| Crystal | System | Functional | Remark | Band composition (share of the assigned motion) [%] |
|---|---|---|---|---|
| a-SiO2 terminated by OH at an areal density of 4.1 nm⁻² | band of the bend of OH bonded to Si (one mode per cell) at the reacting site before the step O-H* + (O)2MoCl3* → (O)3MoCl2* + HCl (earlier: MoCl5 binds at O-H and loses Cl as HCl, then the grafted group loses Cl as HCl to another O-H), cell area 1.5 nm² | r2SCAN+rVV10 | one small patch, and a learned potential made the glass; noisy force constants | 79 |